First-principles data

| compound | symmetry | theory | result |
|---|---|---|---|
| WTeS | Cmc21 | DFT-r2SCAN | electronic contribution to the dielectric constant from r2SCAN 13.10 |
| Ca₂Ge₇O₁₆ | P4̄b2 | DFT-HSE06 | enthalpy of formation -2.0 eV per atom |
| Fe₅Pd₃ | P1̄ | DFT-r2SCAN | volume 13 Å³/atom |
| AlSbO4 | I41md | r2SCAN+rVV10, averaged at 300 K | direction-averaged hole mass 1.46 m_0 |
| K₆FeSb₅S₁₂ | C2 | r2SCAN+rVV10 | calculated bandgap 1.0 eV |
| Ti₃TaO₃N | Amm2 | DFT-r2SCAN | enthalpy of formation -2.4 eV per atom |
| Ti2InSn | I4/mmm | DFT-r2SCAN | enthalpy of formation -0.3 eV per atom |
| CaRhAs | Pnma | DFT-r2SCAN | volume 19 Å³/atom |